DFT results

Compound  Space group  Theory  Remark  Result
CaTiAs2O8  P-3  MACE-MPA-0 (machine-learned potential)  doubtful  Hill shear modulus 39.70 GPa; VRH Young's modulus 102.5 GPa; stiffness matrix element C11 166.5 GPa; stiffness matrix element C12 95.38 GPa; stiffness matrix element C13 36.37 GPa; stiffness matrix element C33 108.0 GPa
LaYCu₂Si₂  P-3m1  HISS  -  calculated E_gap 0.00 eV